Computed values

PBE+D3(BJ) predicts that As3 I3 Te2 W4 [Pm, no. 6] has a mean atomic volume of 22.9 Å³/atom. r2SCAN+rVV10 predicts that a free-standing 2D crystal of HfNbSe4 (hafnium niobium selenide) [P2/m, no. 10] (2L) has a density of states within about 0.2 eV of the Fermi energy of 0.394 states/eV per atom. r2SCAN gives Hf2TiVO8 (hafnium titanium vanadium oxide) [C222, no. 21] a net magnetization of 0.08 μB per atom. PBE gives the (010) surface of Ga2AlAsSb2 [Imm2] (6.4 Å film) (remark: doubtful: the gap is so narrow that the bands may be crossed or inverted) a computed direct gap Eg,dir of 0.534 eV. r2SCAN+D3(BJ) gives neutral antisite gallium on the tellurium sublattice in ordered GaTe0.25Se0.25S0.5 [P3m1, no. 156] (32-atom supercell, referenced to the pure elements) (remark: doubtful: it includes the strain energy of another functional's geometry) an E_form of 2.39 eV. r2SCAN predicts that Cd2 Hg1 S1 Se2(100) surface [Imm2, no. 44] (6.4 Å thick layer) (remark: doubtful: it includes the strain energy of another functional's geometry) has a specific surface energy of 0.35 J/m2. PBE+D3(BJ) predicts that a substitutional zinc impurity at the gallium site (site 2 of 2) in ordered In0.5Ga0.5S0.25Se0.75 [P3m1, no. 156] (1 out of 8) (remark: doubtful: the moment doesn't fit the electron count, so bands are partly filled on this k-mesh) has a net spin magnetic moment per cell of 0.555 μ_B and a largest atomic spin magnetic moment of 0.031 μ_B. r2SCAN gives a neutral silicon interstitial in RuCoNi2Si8 (ruthenium cobalt nickel silicide) [P4/mmm, no. 123] (24-atom supercell) a density of states within about 0.4 eV of the Fermi energy of 0.195 states/eV per atom.